First-principles data

compound; symmetry; functional; result
tetragonal Lu2RhAu3In2; P-4m2; r²SCAN; bulk elastic modulus 118 GPa
Ga(SO4)F; Cm; r²SCAN; ion-clamped dielectric constant 2.49
monoclinic disodium cyanamide; C2/m; PBE; atomic volume 13.4 A^3/atom
tetragonal pentalithium aluminate; P-4m2; HSE06; theoretical band gap 6.84 eV